We ran r²SCAN on WFe5Si4 (#123) and found that its nearest neighbours (Fe–Si) is 2.33 Å and its nearest neighbours (W–Fe) is 2.63 Å. We ran r2SCAN+rVV10 on CsGeI3 (#12) and found that its nearest neighbours (Ge–I) is 2.99 Å and its nearest neighbours (Cs–I) is 4.10 Å. When Cu3(SeO3)2F2 (#12) is calculated with r2SCAN+rVV10, the nearest neighbours (Se–O) is 1.67 Å, the nearest neighbours (Cu–F) is 1.85 Å and the nearest neighbours (Cu–O) is 1.93 Å. We ran r2SCAN+U on BiMg30CoO32 (#123) and found that its nearest neighbours (Mg–O) is 1.98 Å, its nearest neighbours (Co–O) is 2.22 Å and its nearest neighbours (Bi–O) is 2.26 Å. We ran r²SCAN on Zr2Nb3Ga4 (#14) and found that its nearest neighbours (Ga–Ga) is 2.51 Å, its nearest neighbours (Nb–Ga) is 2.60 Å and its nearest neighbours (Zr–Ga) is 2.77 Å. When TiNi3Al2 (#123) is calculated with r²SCAN, the nearest neighbours (Ni–Al) is 2.45 Å and the nearest neighbours (Ti–Ni) is 2.64 Å. When Hg2MoO3(SeO3) (#57) is calculated with r²SCAN, the nearest neighbours (Se–O) is 1.70 Å, the nearest neighbours (Mo–O) is 1.72 Å and the nearest neighbours (Hg–O) is 2.19 Å. When ordered In0.4Ga0.4Al0.2 (#127) is calculated with r²SCAN, the nearest neighbours (Ga–Ga) is 2.59 Å, the nearest neighbours (Ga–Al) is 2.73 Å and the nearest neighbours (In–Ga) is 2.88 Å. We ran r²SCAN on SrY2S3 (#164) and found that its nearest neighbours (Y–S) is 2.75 Å and its nearest neighbours (Sr–S) is 2.95 Å. When C13H8ClNO3 (P-1) is calculated with r2SCAN+rVV10, the nearest neighbours (C–H) is 1.08 Å, the nearest neighbours (O–N) is 1.23 Å, the nearest neighbours (C–O) is 1.35 Å, the nearest neighbours (C–C) is 1.38 Å and the nearest neighbours (C–Cl) is 1.73 Å. We ran r²SCAN on Ba5Zn (#12) and found that its nearest neighbours (Ba–Zn) is 3.45 Å and its nearest neighbours (Ba–Ba) is 3.98 Å. When C6H2Cl3I (#14) is calculated with r2SCAN+rVV10, the nearest neighbours (C–H) is 1.08 Å, the nearest neighbours (C–C) is 1.38 Å, the nearest neighbours (C–Cl) is 1.72 Å and the nearest neighbours (C–I) is 2.08 Å. We ran r²SCAN on Li4Ce3USe8 (#166) and found that its nearest neighbours (Li–Se) is 2.90 Å, its nearest neighbours (U–Se) is 2.95 Å and its nearest neighbours (Ce–Se) is 2.97 Å. When Hf4MoS (#12) is calculated with r²SCAN, the nearest neighbours (Hf–S) is 2.47 Å and the nearest neighbours (Hf–Mo) is 2.75 Å. When MnFeAl (#129) is calculated with r²SCAN, the nearest neighbours (Fe–Fe) is 2.45 Å, the nearest neighbours (Fe–Al) is 2.56 Å and the nearest neighbours (Mn–Mn) is 2.61 Å. When KBaNbS4 (#62) is calculated with r2SCAN+rVV10, the nearest neighbours (Nb–S) is 2.25 Å, the nearest neighbours (Ba–S) is 3.18 Å and the nearest neighbours (K–S) is 3.20 Å.